{"formula": "diamond cubic Si", "sg": "Fd-3m", "case": "Nb on Si's site", "xc": "DD-RSH-CAM", "reorganisation energy λ for hole capture by a centre of charge -1 [eV]": 0.12, "avg. phonon energy (h⁺ capture at q = -1) [meV]": 39, "S (Huang–Rhys, lower bound) for h⁺ capture at q = -1": 3.1, "classical energy barrier for hole capture by multiphonon emission at charge -1 [eV]": 0.58, "luminescence peak if a centre of charge -1 captures a hole radiatively [eV]": 0.52}